SrMg2Ga6 (space group Immm) was studied in DFT-r2SCAN, where its ⟨V_Bader⟩(Sr) equals 19.9 Å3, its ⟨V_Bader⟩(Mg) equals 6.6 Å3 and its ⟨V_Bader⟩(Ga) equals 25.8 Å3. Within r²SCAN+rVV10, EuGa2Te4 (space group Cccm) is found to have a N(E_F) of 0.23 per eV per atom. Within r²SCAN+U+rVV10, Cs4FeSbCl12 (space group P4/mmm) is found to have an electron effective mass for density of states calculations of 1.4 m_0, an effective DOS N_c (T = 300 K) of 4.2e+19 cm⁻³, an energy distance to the next-lowest conduction band with the same spin orientation of 0.27 eV, an effective mass of a hole (m*_h) of 2.8 m_0, a density of states effective mass of holes of 3.7 m_0 and an effective density of states in the valence band at room temperature of 1.8e+20 cm⁻³. Within DFT-r2SCAN, Ba3MgSn3 (space group C2/m) is found to have a (ρλ)_max (worst transport axis) of 404 ×10⁻¹⁶ Ω m². Within DFT-r2SCAN, CaPt2 (space group P63/mmc) is found to have an imaginary part of the interband dielectric function at 0.5 eV of 44, an imaginary part of the interband dielectric function at 0.75 eV of 51, an imaginary part of the interband dielectric function at 1 eV of 43, an imaginary part of the interband dielectric function at 1.25 eV of 41, an imaginary part of the interband dielectric function at 1.5 eV of 29 and an imaginary part of the interband dielectric function at 2 eV of 19. Within DFT-r2SCAN, Dy3Ag4Sn4 (space group Immm) is found to have an average net Bader charge per Dy atom of 1.56 e, an average net Bader charge per Ag atom of -0.51 e and an average net Bader charge per Sn atom of -0.66 e. Within DFT-r2SCAN, SrLa2Pt (space group R3m) is found to have a Fermi velocity v_F (rms) of 2.40 ×10⁵ m/s, a product of electrical resistivity ρ and carrier mean free path λ of 36.2 ×10⁻¹⁶ Ω m², a minimum unscreened plasma frequency of 1.61 eV, a largest principal plasma frequency of 2.05 eV, a ρλ along the most favorable axis of 31.5 ×10⁻¹⁶ Ω m² and a (ρλ)_max (worst transport axis) of 51.5 ×10⁻¹⁶ Ω m². Within DFT-r2SCAN, U3O8(OH)2 (space group P-1) is found to have an electron m* at 7° relative to [1−11] of 11 m_0 and an electron m* at 12° relative to [1−1−1] of 34 m_0. Within DFT-r2SCAN, ScHfPt4Ga2 (space group P-6m2) is found to have an average imaginary part of the interband relative permittivity (800–2500 nm) of 26. TaNi4Ga3 (space group R-3m) was studied in DFT-r2SCAN, where its real part of the dielectric function at 633 nm equals 4.8 and its ε″(633 nm) equals 18. Y3Pt2Ge3 (space group Cmcm) was studied in DFT-r2SCAN, where its d_NN(Pt–Ge) equals 2.52 Å, its d_NN(Y–Pt) equals 2.98 Å and its d_NN(Y–Ge) equals 3.00 Å. Within DFT-r2SCAN, Ba6RhAu2 (space group P21/c) is found to have a ⟨V_Bader⟩(Ba) of 41.8 Å3, a ⟨V_Bader⟩(Rh) of 39.9 Å3 and a ⟨V_Bader⟩(Au) of 50.5 Å3.